Calculated properties

We ran LAK on r2SCAN geometries on an H atom (neighbours In at 1.86 Å (which has 5 O), In at 1.90 Å (5 O); nearest O at 2.35 and 2.46 Å) at an O vacancy with one H 4.0 Å away (charge 0; as H on metal; the missing O was bonded to 3 In and 1 Ga; the metals nearest to the vacant site are In at 1.8 Å, In at 1.9 Å, In at 2.5 Å, In at 3.3 Å and In at 3.4 Å) in amorphous indium gallium zinc oxide with an atomic ratio of In:Ga:Zn = 4:1:1 (remark: a learned potential made the glass; it may ionize in a larger cell; this form is never the stable one in HSE06) and found that its s-orbital spin population in the atom's PAW sphere is 0.004 electrons.
We ran HSE on a Mg–Si defect pair (Mg$_\text{Si}$–Si$_\text{N}$) in beta-trisilicon tetranitride (charge -2, spin 1/2, on the N site with 3 Si at a mean 1.74 Å, about Cs symmetry, nucleus: Si with 4 N at 1.75 to 1.76 Å, 2.83 Å from the atom with the most spin) (remark: the isotropic part lacks core polarization) and found that its weakest principal silicon-29 hyperfine coupling is 7.67 MHz, its ²⁹Si principal hyperfine coupling constant (intermediate in magnitude) is 11.5 MHz and its largest-magnitude principal value of the ²⁹Si hyperfine tensor is 11.7 MHz.
We ran HSE on Ag at the Ga position in wurtzite gallium mononitride (charge -1, spin 1/2, about C3v symmetry, nucleus: Ag with 4 N at 2.14 to 2.20 Å, part of the defect, 2.14 Å from the atom with the most spin) and found that its Voronoi atomic spin population ρ is 0.323 electrons, its s-orbital spin population in the atom's PAW sphere is -0.005 electrons, its local p-channel spin population (PAW-sphere projection) is 0.012 electrons, its integrated d spin density inside the atomic PAW sphere is 0.291 electrons and its N$_f$↑ − N$_f$↓ in the atom's PAW sphere is 0.001 electrons.
We ran r2SCAN+rVV10 on Na-doped polar orthorhombic Hf$_{0.5}$Zr$_{0.5}$O$_2$ (Pca2₁) with Na on 6.25% of cation sites and charge-compensating vacancies on 4.69% of O sites (at zero stress, single quasirandom Hf$_{15}$Zr$_{15}$Na$_2$O$_{61}$ supercell without domain walls, tensor axes: 1 long axis, 3 along P (P = 0 in fluorite)) (remark: not checked against measurements) and found that its piezoelectric constant e$_{33}$ is -0.56 C/m2, its piezoelectric constant e$_{31}$ is 1.24 C/m2, its piezoelectric constant e$_{32}$ is -1.56 C/m2, its piezoelectric constant e$_{15}$ is 0.26 C/m2 and its piezoelectric constant e$_{24}$ is 0.72 C/m2.
We ran rev-vdW-DF2 on the reaction Co(tmeda)Cl2* → Co(tmeda)Cl* + Cl* on Si-terminated CoSi2(111) precovered with 6.1 I per nm² (1.49 nm² cell, tmeda: tetramethylethylenediamine) (remark: this method missed its lab check on clean surfaces' barriers; the layer rearranges into a higher form than its reference, and a lower one may exist; the search may have missed a lower arrangement of the layer; any barrier to entering the layer is left out; no saddle, and the path may rise further) and found that its barrier along the proposed path, relative to the gas-phase reactant is 0.23 eV.
We ran HSE on near-interface N_O in an a-HfO$_2$/a-InGa$_3$Zn$_2$O$_8$ stack (mixed Hf/Zn coordination (3 Hf, 1 Zn), 1.9 Å inside a-HfO$_2$ from interface 1) (remark: one site in one model; includes a wider rearrangement of the stack; not converged with the cell's size; this method missed its lab check; includes rebonding) and found that its ΔQ between the relaxed geometries of charge states +4 and -1 is 41.3 amu^½ Å.
When vacancy-mediated migration of Zn in niobium(III) nitride in P$\bar{6}$m2 (N-site species + V_N pair, chemical-potential range cut off by elemental precipitation or spontaneous vacancies, stability against other compounds not imposed) is calculated with PBEsol on r2SCAN geometries (remark: the same calculation in r2SCAN missed its lab check; diffusion in real samples may be far faster), the activation energy for diffusion including vacancy formation in the niobium-rich limit is 4.19 eV and the activation energy for diffusion including vacancy formation in the nitrogen-rich limit is 6.85 eV.
We ran B3LYP-D4/C-PCM on the aqueous hydrolysis of the silicon model compound Si(SiH$_3$)(OH)$_2$-SiH$_3$ at the Si-Si bond (cluster-continuum, 1 added explicit waters, pure H2O, addition–elimination via an adduct) (remark: this method missed its lab check) and found that its rise in G at 25 °C evaluated between the same two points as the ωB97M-V barrier is 117.7 kJ/mol.